DFT results

- SnNi<sub>3</sub> in Pmmn: r2SCAN meta-GGA density of states within about 0.2 eV of the Fermi energy 0.618 states/eV per atom
- InNi<sub>4</sub>Zr in F-43m, Sn<sub>In</sub>, Sn doping level: 12.5%: OFR2 density of states within about 0.4 eV of the Fermi energy 0.847 states/eV per atom
- Pb<sub>4</sub>Ca<sub>2</sub>Se<sub>3</sub>S<sub>3</sub> in Pmmm: N12-SX 50th-percentile optical transition energy 4.270 eV
- Sr<sub>4</sub>OCl<sub>6</sub> in P6<sub>3</sub>mc, Ba<sub>Sr</sub> (10-fold site), 1 of 16 replaced: DFT-LDA calculated width of the largest electronic gap close to E<sub>F</sub> 4.481 eV, calculated energy separation between the highest filled and lowest empty states 4.481 eV
- 1T-PtS<sub>2</sub>, Bi<sub>S</sub>, 1 of 18 replaced: r2SCAN+D3(BJ) (remark: doubtful: the k-mesh, or the interpolation on it, may be too coarse) length of lattice vector c 5.178 Å, change in average atomic volume 1.956 %
- VNi3Se4 in P-43m, neutral N interstitial, 32-atom cell, from the pure elements: OFR2 (remark: doubtful: it includes the strain energy of another functional's geometry) E<sub>f</sub> 0.63 eV
- Cu1 Ni2 O6 Te1 in R3, No. 146, neutral Ni vacancy (V_Ni) (site 2 of 2), calculated in a cell of 40 atoms: DFT (PBEsol) density of states within about 0.4 eV of the Fermi energy 0.486 states/eV per atom, spin polarization around the Fermi energy -54.88 %, total spin magnetic moment of the cell 4 μB, maximum local spin moment 1.385 μB
- HgFr<sub>2</sub>F<sub>2</sub>Cl<sub>2</sub> in I4/mmm, (001)-oriented surface, 8.0 Å thin film: HSE06 hybrid DFT calculated minimum direct band gap 5.055 eV
- Hf4TiS10 in P-3m1, neutral Hf vacancy (site 1 of 2), 45-atom cell, from the pure elements: r2SCAN+D3(BJ)+SOC (remark: doubtful: it includes the strain energy of another functional's geometry) E<sub>f</sub> 7.99 eV
- Zn<sub>2</sub>MgN<sub>2</sub> in P-3m1, (10-11)-oriented surface, 7.7 Å thin film: HSEsol calculated energy band gap 1.45 eV
- Au<sub>3</sub>Ba<sub>4</sub>, (10-11) film, thickness ≈ 9 Å, Ca substituted for the outermost Ba: DFT (PBEsol) density of states within about 0.2 eV of the Fermi energy 0.952 states/eV per atom
- Na<sub>6</sub>Rb<sub>3</sub>Sb<sub>2</sub>AsO<sub>12</sub> in I222: DFT (PBEsol) conduction-band effective mass 0.47 mₑ
- NbTi<sub>2</sub>Ge<sub>2</sub> in P4/mbm, V<sub>Nb</sub> (q = 0), 40-atom supercell, referenced to the pure elements: vdW-DF-cx (remark: doubtful: it includes the strain energy of another functional's geometry) E<sub>f</sub> 2.99 eV
- CdMgSSe in P3m1, Sb<sub>S</sub> (site 3 of 3), 1 of 9 replaced: DFT (PBEsol) (remark: doubtful) calculated width of the largest electronic gap close to E<sub>F</sub> 0.753 eV
- Cd3Zn2SSe4 in R3m, (11-20) surface, 8.3 Å film: r2SCAN+D4 surface energy σ 0.45 J/m²
- α-SrCN2 in Pnma, As substituting for N (site 1 of 2), 1 in 16: HSE06 hybrid DFT calculated width of the largest electronic gap close to E<sub>F</sub> 3.890 eV, calculated energy separation between the highest filled and lowest empty states 3.890 eV